NiYSi (space group Pnma, no. 62), compare: structure by PBEsol against the same structure relaxed again → energy in PBEsol above the lower structure in its try's report -23 meV per atom